{"compound": "reaction Ru(acac)* + O* → Ru(CH3C(O)CHC(CH2)O)* + OH* on Ru(10-15)", "system": "acac: acetylacetonate", "method": "harmonic transition-state theory on RPBE//rev-vdW-DF2", "log10 of the forward rate constant in s⁻¹ at 200 °C, per site at unit coverages": -5.3, "log10 of the forward rate constant in s⁻¹ at 300 °C, per site at unit coverages": -2.3, "log10 of the forward rate constant in s⁻¹ at 400 °C, per site at unit coverages": -0.1, "lg(k_rev/s⁻¹) at 300 °C, site-normalised, unit coverages": -3.5}
{"compound": "CH2CHCH* → C2H2* + CH2* over the Si-terminated (011) facet of RhSi (MnP-type structure, b < a < c)", "method": "harmonic transition-state theory on rev-vdW-DF2", "remark": "this method missed its lab check on barriers", "log10 kf(200 °C) in s⁻¹": -4.1, "log10 kf(300 °C) in s⁻¹": -1.1, "log10 kf(400 °C) in s⁻¹": 1.0, "lg(k_rev/s⁻¹) at 300 °C, site-normalised, unit coverages": 4.2}
{"compound": "cyclo[C(CCH2)CCHCHCH]* → cyclo[C(CCH)CCHCHCH]* + H* on Ni/Si-terminated NiSi(111)", "method": "harmonic transition-state theory on r2SCAN+rVV10//rev-vdW-DF2", "remark": "the same calculation in rev-vdW-DF2 missed its lab check on barriers", "log10 kf(200 °C) in s⁻¹": 2.2, "log10 kf(300 °C) in s⁻¹": 4.2, "log10 kf(400 °C) in s⁻¹": 5.7, "lg(k_rev/s⁻¹) at 300 °C, site-normalised, unit coverages": -0.2}
{"compound": "adsorbed Al(CH3)2Cl2 + adsorbed Cu → adsorbed Al(CH3)Cl2 + adsorbed Cu(CH3) on Al-terminated θ-CuAl2(001)", "method": "harmonic transition-state theory on r2SCAN+rVV10//rev-vdW-DF2", "remark": "the same calculation in rev-vdW-DF2 missed its lab check on barriers; the surface itself rearranges", "log10 of the forward rate constant in s⁻¹ at 200 °C, per site at unit coverages": -0.3, "log10 of the forward rate constant in s⁻¹ at 300 °C, per site at unit coverages": 2.0, "log10 of the forward rate constant in s⁻¹ at 400 °C, per site at unit coverages": 3.6, "lg(k_rev/s⁻¹) at 300 °C, site-normalised, unit coverages": 2.7}
{"compound": "reaction RhCp(CO)2* → RhCp(CO)* + CO* on Rh(111) precovered with 1.9 (Cp) per nm²", "system": "in-plane cell area 1.57 nm²", "method": "harmonic transition-state theory on r2SCAN+rVV10//rev-vdW-DF2", "remark": "the same calculation in rev-vdW-DF2 missed its lab check on clean surfaces' barriers; the slab's lower magnetic state isn't used; may be too fast, as any rise to the separated fragments isn't counted", "log10 kf(200 °C) in s⁻¹": 12.0, "log10 kf(300 °C) in s⁻¹": 12.2, "log10 kf(400 °C) in s⁻¹": 12.3, "log10 of the reactive sticking coefficient at 300 °C, neglecting site blocking by the layer": 0.0}
{"compound": "breakdown of CCHC already adsorbed on iridium (111) into CHC* and adsorbed C", "method": "harmonic transition-state theory on RPBE//rev-vdW-DF2", "log10 kf(200 °C) in s⁻¹": 0.9, "log10 kf(300 °C) in s⁻¹": 3.2, "log10 kf(400 °C) in s⁻¹": 4.8, "lg(k_rev/s⁻¹) at 300 °C, site-normalised, unit coverages": 3.4}
{"compound": "surface reaction SiH2I(a) → SiH2(a) + I(a) on the Si termination of hexagonal MoSi2(10-11)", "method": "harmonic transition-state theory on rev-vdW-DF2", "remark": "this method missed its lab check on barriers; the surface itself rearranges", "log10 kf(200 °C) in s⁻¹": 11.5, "log10 kf(300 °C) in s⁻¹": 11.7, "log10 kf(400 °C) in s⁻¹": 11.8, "lg(k_rev/s⁻¹) at 300 °C, site-normalised, unit coverages": 6.6}
{"compound": "elementary step H2O* + F* → HF* + OH* on Mo(111)", "method": "harmonic transition-state theory on r2SCAN+rVV10//rev-vdW-DF2", "remark": "the same calculation in rev-vdW-DF2 missed its lab check on barriers; a lower minimum lies just before the saddle", "log10 of the forward rate constant in s⁻¹ at 200 °C, per site at unit coverages": 7.3, "log10 of the forward rate constant in s⁻¹ at 300 °C, per site at unit coverages": 8.1, "log10 of the forward rate constant in s⁻¹ at 400 °C, per site at unit coverages": 8.7}
{"compound": "reaction Ni(tmeda)Cl2* → Ni(CH3N(CH3)CH2CHN(CH3)CH3)Cl2* + H* on Al/Ni-terminated NiAl(110) precovered with 6.1 Cl per nm²", "system": "1.64 nm² cell, tmeda: tetramethylethylenediamine", "method": "harmonic transition-state theory on rev-vdW-DF2", "remark": "this method missed its lab check on clean surfaces' barriers; the layer rearranges into a higher form than its reference, and a lower one may exist; the search may have missed a lower arrangement of the layer; may be too fast, as any rise to the separated fragments isn't counted", "log10 kf(200 °C) in s⁻¹": -9.0, "log10 kf(300 °C) in s⁻¹": -5.2, "log10 kf(400 °C) in s⁻¹": -2.4, "log10 of the reactive sticking coefficient at 300 °C, neglecting site blocking by the layer": -7.2}
{"compound": "surface reaction CHNH_ads → CNH_ads + H_ads on C54-type TiSi2(131) terminated by both Si and Ti atoms (axis convention a < b < c)", "method": "harmonic transition-state theory on optB88-vdW//rev-vdW-DF2", "remark": "the same calculation in rev-vdW-DF2 missed its lab check on barriers", "log10 kf(200 °C) in s⁻¹": 6.2, "log10 kf(300 °C) in s⁻¹": 7.6, "log10 kf(400 °C) in s⁻¹": 8.5, "lg(k_rev/s⁻¹) at 300 °C, site-normalised, unit coverages": 9.7}
{"compound": "SiH2F* → SiH2* + F* on the Si-terminated tetragonal WSi2(112) surface", "method": "harmonic transition-state theory on RPBE//rev-vdW-DF2", "log10 kf(200 °C) in s⁻¹": 2.3, "log10 kf(300 °C) in s⁻¹": 4.0, "log10 kf(400 °C) in s⁻¹": 5.2, "lg(k_rev/s⁻¹) at 300 °C, site-normalised, unit coverages": 1.3}
{"compound": "CH3C(O)CHC(CH2)O_ad → CH2C(O)CHC(CH2)O_ad + H_ad on PtSi (011) (Si-terminated, axes b < a < c)", "method": "harmonic transition-state theory on rev-vdW-DF2", "remark": "this method missed its lab check on barriers; the barrier may be too low, as DFT didn't follow the whole path", "log10 kf(200 °C) in s⁻¹": 6.3, "log10 kf(300 °C) in s⁻¹": 7.3, "log10 kf(400 °C) in s⁻¹": 8.1, "lg(k_rev/s⁻¹) at 300 °C, site-normalised, unit coverages": 4.7}
{"compound": "the reaction AlH(CH3)2Cl* → AlH(CH3)2* + Cl* on Al/Ir-terminated IrAl(110)", "method": "harmonic transition-state theory on RPBE//rev-vdW-DF2", "remark": "a bond is so stretched that an adsorbate may be little more than its pieces", "log10 kf(200 °C) in s⁻¹": 9.0, "log10 kf(300 °C) in s⁻¹": 9.7, "log10 kf(400 °C) in s⁻¹": 10.2, "lg(k_rev/s⁻¹) at 300 °C, site-normalised, unit coverages": 8.7}
{"compound": "the reaction SiCl2N(C(CH3)(NCH(CH3)2))(CH(CH3)2)* → iPr-amd* + SiCl2* on Si-terminated CoSi2(111)", "system": "iPr-amd: N,N'-diisopropylacetamidinate", "method": "harmonic transition-state theory on RPBE//rev-vdW-DF2", "log10 kf(200 °C) in s⁻¹": -0.3, "log10 kf(300 °C) in s⁻¹": 1.9, "log10 kf(400 °C) in s⁻¹": 3.5, "lg(k_rev/s⁻¹) at 300 °C, site-normalised, unit coverages": 1.9}
{"compound": "the reaction Al(C2H5)2(CH3)* → Al(C2H5)2* + CH3* on Al-terminated Al3Ta(110)", "method": "harmonic transition-state theory on RPBE//rev-vdW-DF2", "remark": "no saddle, as the path falls straight to the products", "log10 kf(200 °C) in s⁻¹": 12.9, "log10 kf(300 °C) in s⁻¹": 13.0, "log10 kf(400 °C) in s⁻¹": 13.0, "lg(k_rev/s⁻¹) at 300 °C, site-normalised, unit coverages": 9.8, "log10 of the probability of reaction per surface impingement from the gas at 300 °C": -6.0}
{"compound": "surface reaction cyclo[CH(SiI)CHCHCHCH]* → (C5H5)* + SiI* over the Si-terminated (10-12) plane of TaSi2", "method": "harmonic transition-state theory on optB88-vdW//rev-vdW-DF2", "remark": "the same calculation in rev-vdW-DF2 missed its lab check on barriers; only an estimate, as no saddle converged", "log10 kf(200 °C) in s⁻¹": 7.3, "log10 kf(300 °C) in s⁻¹": 8.5, "log10 kf(400 °C) in s⁻¹": 9.4, "lg(k_rev/s⁻¹) at 300 °C, site-normalised, unit coverages": 6.9}
{"compound": "elementary step CCCHCHCHO* + O* → CCCHCCHO* + OH* on Cu(111)", "method": "harmonic transition-state theory on RPBE//rev-vdW-DF2", "log10 of the forward rate constant in s⁻¹ at 200 °C, per site at unit coverages": 2.3, "log10 of the forward rate constant in s⁻¹ at 300 °C, per site at unit coverages": 4.1, "log10 of the forward rate constant in s⁻¹ at 400 °C, per site at unit coverages": 5.4, "lg(k_rev/s⁻¹) at 300 °C, site-normalised, unit coverages": 5.1}
{"compound": "reaction Mo((CH3)3CN)N* → MoN* + (CH3)3CN* on Mo/N-terminated β-Mo2N(001)", "method": "harmonic transition-state theory on RPBE//rev-vdW-DF2", "remark": "the program warned about an electronic state", "log10 kf(200 °C) in s⁻¹": -1.2, "log10 kf(300 °C) in s⁻¹": 1.1, "log10 kf(400 °C) in s⁻¹": 2.8}
{"compound": "surface reaction Al(N(CH3)2)3I(ads) → Al(N(CH3)2)3(ads) + I(ads) on Al3Sc(111) with mixed Al/Sc termination", "method": "harmonic transition-state theory on optB88-vdW//rev-vdW-DF2", "remark": "the same calculation in rev-vdW-DF2 missed its lab check on barriers", "log10 kf(200 °C) in s⁻¹": 10.2, "log10 kf(300 °C) in s⁻¹": 11.0, "log10 kf(400 °C) in s⁻¹": 11.5, "lg(k_rev/s⁻¹) at 300 °C, site-normalised, unit coverages": 5.6}
{"compound": "H elimination from adsorbed cyclo[C(CHC)CCHCHCH] to adsorbed cyclo[C(CHC)CCCHCH] plus adsorbed H on the Al-terminated RuAl(100) surface", "method": "harmonic transition-state theory on rev-vdW-DF2", "remark": "this method missed its lab check on barriers", "log10 kf(200 °C) in s⁻¹": -0.8, "log10 kf(300 °C) in s⁻¹": 1.8, "log10 kf(400 °C) in s⁻¹": 3.6, "lg(k_rev/s⁻¹) at 300 °C, site-normalised, unit coverages": 3.5}
{"compound": "dissociation of adsorbed CH2OH into adsorbed HCHO and H on the Al/Rh-terminated RhAl(110) surface", "method": "harmonic transition-state theory on RPBE//rev-vdW-DF2", "log10 kf(200 °C) in s⁻¹": 8.6, "log10 kf(300 °C) in s⁻¹": 9.3, "log10 kf(400 °C) in s⁻¹": 9.8, "lg(k_rev/s⁻¹) at 300 °C, site-normalised, unit coverages": 6.6}
{"compound": "dissociation of adsorbed CHCHCC into adsorbed CCHCC and H on the Al/Co-terminated CoAl(110) surface", "method": "harmonic transition-state theory on optB88-vdW//rev-vdW-DF2", "remark": "the same calculation in rev-vdW-DF2 missed its lab check on barriers", "log10 kf(200 °C) in s⁻¹": 8.2, "log10 kf(300 °C) in s⁻¹": 9.1, "log10 kf(400 °C) in s⁻¹": 9.8, "lg(k_rev/s⁻¹) at 300 °C, site-normalised, unit coverages": 6.8}
{"compound": "CH2N* → CH2* + N* on TiN(100) (N/Ti-terminated)", "method": "harmonic transition-state theory on RPBE//rev-vdW-DF2", "remark": "a much lower path may exist", "log10 kf(200 °C) in s⁻¹": -19.2, "log10 kf(300 °C) in s⁻¹": -13.7, "log10 kf(400 °C) in s⁻¹": -9.9, "lg(k_rev/s⁻¹) at 300 °C, site-normalised, unit coverages": 8.0}